Q: What does PBE give for a neutral missing oxygen atom (2-fold site) in thortveitite-type manganese(II) pyrovanadate (cell size N_atoms = 33) (remark: not the ground state)?
A: The total magnetization of the cell is 32 μB and the maximum site-projected spin moment is 3.769 μB.

Task: estimate the vdW-DF-C09 result for the (11-20) ordered Mg₀.₂₅Zn₀.₇₅O surface in No. 156 (film 6.5 angstroms in thickness).
Answer: ionisation energy 6.0 eV

Task: estimate the MACE-MPA-0 (machine-learned potential) result for a neutral missing oxygen atom in 3R-copper indium oxide (28-atom simulation cell, with respect to the elemental phases).
Answer: defect formation enthalpy ΔH_f 4.2 eV

Q: What does r²SCAN give for a 2D sheet of HfSSe in No. 156 (5L) (remark: doubtful)?
A: The conduction band minimum below the vacuum level is 5.0 eV.

Q: What does rev-vdW-DF2 give for a neutral interstitial copper atom in Ge₂Sc₂Te₅ in No. 164 (cell size N_atoms = 36)?
A: The max. displacement of host atoms is 0.073 angstrom.

Task: estimate the LDA result for arsenic on the oxygen site (site 3 of 6) in ordered Ta₁.₅Nb₀.₅O₅ in No. 38 (1 of 20 replaced).
Answer: computed energy separation between the highest filled and lowest empty states 0.474 eV

Q: What does PET-MAD-S 1.6 (machine-learned potential) give for ordered AlSb₀.₂P₀.₄As₀.₄ in No. 1?
A: The modulus of rigidity (Hill average) is 39.94 GPa, the VRH Young's modulus is 99.92 GPa, the highest Γ-point phonon frequency of the simulation cell is 422.2 cm⁻¹ and the Al₅P₃As₂–Al₅Sb₃As₂ mixing energy (Imm2 endmembers as reference) is 21.96 meV per atom.

Task: estimate the mBJ result for oxygen on the nitrogen site in B₂PN in No. 115 (1 of 8 replaced) (remark: doubtful).
Answer: total magnetization of the cell 0.258 μB and maximum site-projected spin moment 0.035 μB